DFT (r2SCAN) run on amorphous phase of In-Ga-Zn-O with 10:1:1 cation stoichiometry, O atom (bonded to 4 In; 2.88 Å from the defect) at an O vacancy (charge 0; the missing O was bonded to 2 In and 1 Zn; nearest metals In at 1.7 Å, In at 1.9 Å, Zn at 2.1 Å, In at 3.4 Å and In at 3.5 Å) (remark: such values missed their lab check; a learned potential made the glass; it may ionize in a larger cell) finished: ¹⁷O quadrupolar coupling constant C_Q = -1.00 MHz, EFG tensor asymmetry = 0.56
HSE06 on r²SCAN geometries run on amorphous phase of In-Ga-Zn-O with 2:1:1 cation stoichiometry, O atom (bonded to 1 In and 3 Zn; 3.11 Å from the defect) at interstitial H (charge +1; as a hydroxyl; nearest metals Ga at 2.5 Å, Zn at 2.6 Å, In at 2.7 Å, Zn at 2.8 Å and In at 3.0 Å) (remark: such values missed their lab check; a learned potential made the glass; includes a lasting rearrangement of the glass) finished: ¹⁷O quadrupolar coupling constant C_Q = -2.10 MHz
DFT (r2SCAN) run on amorphous InGaZnO4 of low density (4.75 g/cm³), O atom (bonded to 2 In, 1 Ga and 1 Zn; 3.41 Å from the defect) at an O vacancy holding one H (charge +1; as H on metal; the missing O was bonded to 1 In and 2 Ga; nearest metals In at 2.0 Å, Ga at 2.7 Å, Ga at 2.9 Å, Zn at 3.2 Å and Zn at 3.3 Å) (remark: such values missed their lab check; a learned potential made the glass; includes a lasting rearrangement of the glass; the sign means little, as η is near 1) finished: ¹⁷O quadrupolar coupling constant C_Q = 3.22 MHz, EFG tensor asymmetry = 0.96
LAK on r²SCAN geometries run on amorphous phase of In-Ga-Zn-O with 1:2:1 cation stoichiometry, O atom (of a hydroxyl; neighbours In at 2.12 Å (which has 6 O), In at 2.31 Å (6 O); H at 0.967 Å; 0.97 Å from the defect) at interstitial H (charge +1; as a hydroxyl; nearest metals In at 2.7 Å, Ga at 2.9 Å, In at 2.9 Å, Ga at 3.2 Å and Ga at 3.3 Å) (remark: such values missed their lab check; a learned potential made the glass; includes a lasting rearrangement of the glass) finished: ¹⁷O quadrupolar coupling constant C_Q = -6.71 MHz, EFG tensor asymmetry = 0.19